## SOI2 [P21/m, No. 11]
PBEsol+D3 results
remark: doubtful
hole effective mass mh* harmonically averaged over directions: 1.824 m₀

## C4H6N2S2Sn [Pmmn, No. 59], P = 3 GPa
r2SCAN+D3(BJ) results
remark: doubtful
hole effective mass mh* harmonically averaged over directions: 2.416 m₀